Calculations on Ca2Pt2Cd [Immm] with DFT-r2SCAN yield a net moment of 0.00 μB per atom.
Calculations on YAsO3 [P-1, #2] with r²SCAN+rVV10 yield a net moment of 0.00 μB per atom.
Calculations on Ra3Pd8 intermetallic [P-4m2, #115] with DFT-r2SCAN yield a net moment of 0.00 μB per atom.
With rev-vdW-DF2, we obtain for α-PtO2 [P-3m1] a net moment of 0.00 μB per atom.
With DFT-r2SCAN, we obtain for NdInTe3 [Cmcm] (remark: 4f moments left out) a net moment of 0.00 μB per atom.
Calculations on gadolinium yttrium aluminum oxide (GdYAl2O6) [Pmn21, #31] with DFT-r2SCAN (remark: the magnetic order is undecided) yield a net moment of 0.70 μB per atom.
With r²SCAN+U, we obtain for layered LiVO2 a net moment of 0.00 μB per atom.
With DFT-r2SCAN, we obtain for BaSc2Cu7 [R-3m] a net moment of 0.00 μB per atom.